formula	symmetry	case	method	remark	result
CsRbMgCrH6	P3m1	ferromagnetic (0001) planes stacked antiferromagnetically	r2SCAN+rVV10	-	average volume per atom 16.4 Å³/atom
C6HI2N3O6	C2	external pressure of 1.5 GPa	PBEsol+D3(BJ)	-	electron effective mass 3.31 m₀
intermetallic YbPd2Pt	P4/mmm	biaxial ε_∥ = -1.6%, (001) plane	DFT (r2SCAN)	doubtful	lattice parameter c 4.098 Å; average distance from each atom to its closest neighbor 2.855 Å; shortest center-to-vertex distance in the Yb coordination polyhedron 2.855 Å; longest Yb bond length in the first coordination shell 2.876 Å
ordered Sc0.4In0.2Ga0.4N	I4mm	-	hybrid DFT (HSE06)	-	computed E_g (direct) 1.563 eV; median photon energy of the optical transitions 6.705 eV
intermetallic Co4Ag3	R-3m	-	EAM (force field)	-	lowest optical phonon frequency at Γ (imaginary shown as negative) 44.44 1/cm
C12H4F4Cl2Se2	P-1	-	rVV10	doubtful	electron effective mass 6.14 m₀
intermetallic CaNi4In2Sn	R-3m	-	hybrid DFT (HSE06)	without LO-TO splitting	maximum zone-center phonon frequency (no LO-TO splitting) 242 1/cm
PbPdSe2O6	C2/c	-	hybrid DFT (HSE06)	-	crystal density 5.730 g/cm^3; average distance from each atom to its closest neighbor 1.823 Å; lattice parameter along the a axis 8.190 Å; unit cell dimension b 5.186 Å; lattice parameter c 15.51 Å; cell angle beta (conventional cell) 92.87 deg
MgSc2SnO6 (magnesium scandium tin oxide)	P-6m2	-	rigid-ion Morse (force field)	-	average volume per atom 12.4 Å³/atom
α-Ta2C	P-3m1	+1.12% shear strain between [1-100] and [0001]	MS2	doubtful	average Fermi velocity 4.301 10⁵ m/s
MgGa2SiO6	R3	-	rSCAN	-	computed E_g (direct) 4.585 eV
cubic LaCuO3	-	external pressure of 8 GPa	DFT-PBEsol	-	DOS within ~0.2 eV of E_F 0.215 states/eV per atom
V	Im-3m	+1% biaxial strain in the (111) plane	hybrid DFT (HSE06)	-	DOS within ~0.2 eV of E_F 1.205 states/eV per atom; average Fermi velocity 5.503 10⁵ m/s; strain energy -4.280 meV/atom; average of the two in-plane principal stresses (tension taken as positive) -7.672 GPa
Ag2SnSe3 (silver tin selenide)	Cmc21	biaxial ε_∥ = -4.5%, (001) plane	PBE0	-	computed E_g (direct) 1.241 eV
intermetallic Fe6IrGa	R-3m	-	WC	-	computed band gap E_g 0.00 eV
Fe2Rh8Zn2SnPb3	I4/mmm	uniaxial strain ε = +1.6% along [001]	DFT-PBEsol	-	average volume per atom 15.3 Å³/atom